Crystal & System & Theory & Remark & Result \\
\hline
isolated slab with 2 metal-atom layers built from bulk P21/c ZrO$_2$ in the (-111) orientation & with 4 × (O replaced by 2 F) on each face per 44 Å² cell & r²SCAN+rVV10 & not checked against measurements; it may have no barrier to the lower form; only metastable & mean M–(μ_3-O) bond distance on the face with the higher vacuum energy level 2.08 Å; mean net atomic charge from Bader analysis for oxygen bonded to 3 cations at the surface with the higher vacuum energy level -1.27 e; mean M–(μ_4-O) bond distance on the face with the higher vacuum energy level 2.16 Å; mean net atomic charge from Bader analysis for oxygen bonded to 4 cations at the surface with the higher vacuum energy level -1.32 e \\
*SiCl$_3$I → *SiCl$_3$ + *I on NiSi$_2$(111) (Si-terminated) & - & harmonic transition-state theory on RPBE//rev-vdW-DF2 & the reactant is unbound in this method, so this means little & 200 °C forward rate constant, log10(k/s⁻¹) 4.9; 300 °C forward rate constant, log10(k/s⁻¹) 6.2; 400 °C forward rate constant, log10(k/s⁻¹) 7.1 \\
reaction CClBrI⁺(g) → CClBr⁺(g) + I(g) & - & ωB97M-V//ωB97X-D3(BJ) & not checked against measurements & dissociation energy at 0 K 2.81 eV \\
reaction SiOCH(CH2N(CH3)2)(CH3)* → dmap* + Si* on Ni/Si-terminated NiSi(010) (axes b < a < c) & dmap: 1-dimethylamino-2-propoxide & r²SCAN+rVV10//rev-vdW-DF2 & not checked against measurements & reaction energy relative to isolated adsorbed species, without coadsorbate interactions -0.41 eV \\